{"compound": "La₂Se₃ (lanthanum(III) selenide)", "space_group": "P2₁/m", "system": "(110) slab, film thickness 11.3 Å", "method": "HSE06", "calculated min. direct gap [eV]": 2.081, "observed": "bulk La2Se3 (I-43d): band gap 2.3 eV"}